r²SCAN+rVV10 run on Zr3Sb4 (I-43d) finished: shear modulus = 46 GPa, Young's modulus = 120 GPa
DFT-r2SCAN run on CsSr2Nb3O10 (P4/mmm) finished: shear modulus = 54 GPa, Young's modulus = 137 GPa
r²SCAN+rVV10 run on KGaOS (Cmcm) finished: shear modulus = 31 GPa, Young's modulus = 75 GPa
DFT-r2SCAN run on LuY4Co4Al3 (Pm) finished: shear modulus = 40 GPa, Young's modulus = 100 GPa
r²SCAN+rVV10 run on AgCdBeAlS4 (I-4) finished: shear modulus = 28 GPa, Young's modulus = 74 GPa
r²SCAN+D4 run on Lu2Hf3S9 (C2/m) finished: shear modulus = 25 GPa, Young's modulus = 61 GPa
DFT-r2SCAN run on HgZnGa3As3Se2 (Cm) finished: shear modulus = 34 GPa, Young's modulus = 87 GPa
DFT-r2SCAN run on Rh6InAl4Sn (Amm2) finished: shear modulus = 83 GPa, Young's modulus = 217 GPa